Simulation summary

PET-OMat-S (machine-learned potential) predicts that intermetallic YPt2Ni3 [P6/mmm, #191] has a K0 of 158 GPa.
PBEsol predicts that molybdenum zirconium nitride (MoZr2N3) [P21/m, #11] has a K0 of 288 GPa.
PBEsol predicts that ordered Ba0.75Sr0.25O [Cmmm, #65] has a K0 of 81 GPa.
PET-MAD-S 1.6 (machine-learned potential) predicts that yttrium silver selenide (Y5AgSe4) [C2/m, #12] has a K0 of 73 GPa.
r2SCAN predicts that intermetallic BaAgHgGa3 [P63/mmc, #194] has a K0 of 55 GPa.
r2SCAN gives BaSr2CaSb2O [I4mm, #107] a K0 of 37 GPa.
PET-MAD-S 1.6+D3(BJ) (machine-learned potential) predicts that RaSr2F6 [I4/mmm] has a K0 of 59 GPa.
PBEsol gives Ag5Cu [Cm] a K0 of 123 GPa.
PBEsol gives intermetallic MgNbZn2 [P4/mmm, #123] a K0 of 99 GPa.
PBEsol gives titanium vanadium silicide (TiV2Si6) [C222, #21] a K0 of 176 GPa.
MACE-MPA-0 (machine-learned potential) predicts that TaPO5 [P4/nmm, #129] has a K0 of 121 GPa.
rigid-ion Morse (force field) gives MgZnGeO4 [Imma, #74] a K0 of 177 GPa.